gaseous AsI2, name: arsenic diiodide
functional: binary-encounter-Bethe (BEB) theory on Hartree-Fock orbitals with an ωB97M-V threshold
remark: not checked against measurements
k$_{ion}$ (Maxwellian electrons, k$_{BT}$ = 2 eV): 8.8e-16 m³/s
k$_{ion}$ (Maxwellian electrons, k$_{BT}$ = 3 eV): 5.9e-15 m³/s
k$_{ion}$ (Maxwellian electrons, k$_{BT}$ = 5 eV): 3.2e-14 m³/s
k$_{ion}$ (Maxwellian electrons, k$_{BT}$ = 10 eV): 1.3e-13 m³/s